DFT results

We ran DFT-r2SCAN on CaCuGe [Pnma] and found that its states at the Fermi level per eV per atom of its element (Ca 3d) is 0.22, its states at the Fermi level per eV per atom of its element (Cu 3d) is 0.11, its states at the Fermi level per eV per atom of its element (Ge 4s) is 0.018 and its states at the Fermi level per eV per atom of its element (Ge 4p) is 0.42.